O_i near the a-HfO2/a-SiO2 interface, 2.2 Å into the amorphous SiO2 from interface 2, bonded to 1 O + 1 Si at charge 0, bonded to 1 Hf + 1 Si at charge -2
functional: HISS
remark: one site in one model; a metastable level in HSE06; includes a wider rearrangement of the stack; the defect moves or rebonds away from this site; not converged with the cell's size; the same calculation in HSE06 missed its lab check
(0/-1) charge transition level above the a-HfO2 VBM: 2.48 eV
(-1/-2) charge transition level above the a-HfO2 VBM: 1.38 eV

4H-SiC, fluorine interstitial defect (F_i), 4H structure, charge state -1, orientationally averaged, electron-phonon scattering not included
functional: PBEsol (partly with r2SCAN force constants) + T-matrix and Boltzmann transport
remark: the same calculation in r2SCAN missed its lab check on dopants that give free carriers; the defect's scattering is probably a little low; from a small supercell, whose images affect the defect strongly
κ_lat(300 K) at a defect concentration of 1×10¹⁷ cm⁻³: 425 W/mK
phononic thermal conductivity at 300 K with 1 × 10¹⁸ defects per cubic centimeter: 423 W/mK
κ_ph (T = 300 K, n_def = 1 × 10¹⁹ cm⁻³): 401 W/mK
k_ph (300 K, defect conc. 1e20 cm⁻³): 291 W/mK
phonon thermal conductivity at 300 K and a defect density of 1 × 10²¹ cm⁻³: 130 W/mK

nickel cluster containing 4 atoms, supported on aluminum(111), most stable horizontal arrangement
functional: r2SCAN+rVV10
d_min(Ni-Ni) in the cluster: 2.35 angstrom
nearest-neighbor distance to a surface Al atom: 2.24 angstrom
net spin magnetization of the cluster by Hirshfeld partitioning: 0.0 μB
adhesion energy of the cluster to the support, without cluster relaxation energy (positive = attractive): 10.33 eV

c-Si, substitutional platinum (Pt_Si), spin-polarized, total moment 1 μB at charge state +1 and 0 μB at charge state 0
functional: HSE06
remark: the spin is unsure; other motions may carry the capture; the carrier changes its orbital on the way; such barriers missed their lab check, and real ones can be far lower
electron capture barrier from Marcus theory (initial charge state +1): 0.65 eV

adsorbed Ni(CH2CHCH2)2 + adsorbed H → adsorbed Ni(CH2CHCH2) + adsorbed CH3CHCH2 on Si-terminated NiSi2(111)
functional: r2SCAN+rVV10//rev-vdW-DF2
remark: the same calculation in rev-vdW-DF2 missed its lab check; the saddle is only one stage's, and another may be higher; DFT didn't follow the whole path
ΔE‡ from the separately adsorbed reactants: 0.81 eV

gaseous IrClBr3, name: tribromochloroiridium
functional: binary-encounter-Bethe (BEB) theory on Hartree-Fock orbitals with an ωB97M-V threshold
remark: not checked against measurements; its ionization threshold is unsure; Hartree-Fock's electronic state may differ from DFT's; a ground state's spin is unsure
total EI cross section (70 eV): 18.7 Å²
total EI cross section (100 eV): 17.9 Å²
total EI cross section (200 eV): 13.9 Å²
total EI cross section (500 eV): 8.03 Å²
total EI cross section (1000 eV): 4.83 Å²

hexagonal GaN, gallium on the nitrogen site (Ga_N), charge +3, spin 1/2, about Cs symmetry, nucleus: Ga with 3 N at 1.89 Å, 3.38 Å from the atom with the most spin
functional: HSE06
remark: this charge is never the stable one
⁶⁹Ga quadrupole coupling constant: 89.8 MHz
EFG asymmetry (V_xx − V_yy)/V_zz: 0.01
Voronoi spin population of the atom: 0.034 electrons
PAW-sphere s spin population of the atom: 0.002 electrons
p contribution to the site's PAW-sphere spin magnetisation: 0.008 electrons
integrated d spin density inside the atomic PAW sphere: 0.002 electrons

CdCl2-type NiI2
functional: optB88-vdW//rev-vdW-DF2
remark: not checked against measurements; open d shells are described poorly without a U
formation energy from the elements (from solid Ni and I₂ gas): -0.45 eV per atom

the reactant complex of the gas-phase ligand exchange TaF5 + SiH2Cl2 → TaClF4 + SiH2ClF, singlet
functional: ωB97X-D3(BJ)
Si–F distance (bond formed in the reaction): 2.77 angstrom
Mayer bond index of the Si-F bond that the reaction creates: 0.05

gaseous HN(CH3)2, 10 Pa in 100 Pa N2
functional: unimolecular rate theory on PBE0-D3(BJ)
remark: the same calculation in ωB97M-V missed its lab check on main-group rates
lg(k_upper / s⁻¹) at 100 °C, one-step unimolecular decomposition, sum over channels: -27.4
lg(k_upper / s⁻¹) at 200 °C, one-step unimolecular decomposition, sum over channels: -17.8
lg(k_upper / s⁻¹) at 300 °C, one-step unimolecular decomposition, sum over channels: -11.6
lg(k_upper / s⁻¹) at 400 °C, one-step unimolecular decomposition, sum over channels: -7.4
temperature at which the upper bound on the total single-step unimolecular decomposition rate constant reaches 0.01 s⁻¹: 610 °C

Ir self-diffusion along the coincidence interface of Ir(111) with N-terminated TiN(111), surface cell ratio 16:13, misorientation 13.9°, ε1 = 0.8% and ε2 = 0.8% in TiN
functional: r2SCAN
remark: this method missed its lab check; an idealized interface
VFE of Ir: 0.69 eV
self-interstitial formation energy E_f^SIA of Ir: 0.13 eV

alpha-quartz SiO2, silver interstitial defect (Ag_i), most favourable atomic arrangement for each defect charge
functional: HSE06
remark: a doubtful state; not checked against measurements
E(1+/1-) - E_VBM: 5.51 eV
∂(ε(+1/-1) − E_VBM)/∂P: 96 meV/GPa
pressure coefficient of the (+1/-1) transition level relative to the conduction band, as depth below the CBM: 9 meV/GPa